{"formula": "MnCrGe2(110) surface", "sg": "Fm-3m, cubic", "case": "4.1 Å thick", "xc": "PBE", "mean density of states in a window of roughly ±0.2 eV centred on EF [states/eV per atom]": 0.597, "spin polarization around the Fermi energy [%]": -10.98, "largest atomic spin magnetic moment [μB]": 2.924}
{"formula": "NiCu5(010) surface", "sg": "C2/m, monoclinic", "case": "15.1 Å thick", "xc": "PBEsol", "mean density of states in a window of roughly ±0.2 eV centred on EF [states/eV per atom]": 0.453}
{"formula": "HfTiGeSi3(100) surface", "sg": "C2, monoclinic", "case": "8.6 Å thick", "xc": "PBEsol", "mean density of states in a window of roughly ±0.2 eV centred on EF [states/eV per atom]": 0.491}
{"formula": "α-tungsten", "xc": "PBEsol", "mean density of states in a window of roughly ±0.2 eV centred on EF [states/eV per atom]": 0.456, "⟨vF⟩ [10⁵ m/s]": 8.199}
{"formula": "VNbC2", "sg": "R-3m", "case": "(10-10) surface, 5.3 Å film", "xc": "PBEsol", "mean density of states in a window of roughly ±0.2 eV centred on EF [states/eV per atom]": 0.495}
{"formula": "L12 LiAl3(311) surface", "case": "12.1 Å thick", "xc": "PBE+D3", "mean density of states in a window of roughly ±0.2 eV centred on EF [states/eV per atom]": 0.356}
{"formula": "Ni (nickel)", "case": "(10-10)-oriented film, t ≈ 9 Å, outermost Ni atoms replaced with Cu", "xc": "revPBE", "mean density of states in a window of roughly ±0.2 eV centred on EF [states/eV per atom]": 1.607, "spin polarization around the Fermi energy [%]": -77.12, "largest atomic spin magnetic moment [μB]": 0.687}
{"formula": "rock-salt titanium nitride(001) surface", "case": "14.6 Å thick", "xc": "PBE", "mean density of states in a window of roughly ±0.2 eV centred on EF [states/eV per atom]": 0.446}